DFT results

With DFT (PBE), we obtain for monoclinic ordered RuGe0.5Si0.5 (space group #4) (uniaxially strained by -0.75% along [010]) a mean atomic volume of 13.9 A^3/atom. Calculations on CsMgBi (space group P4/nmm) with DFT (r2SCAN) yield a mean atomic volume of 38.7 A^3/atom.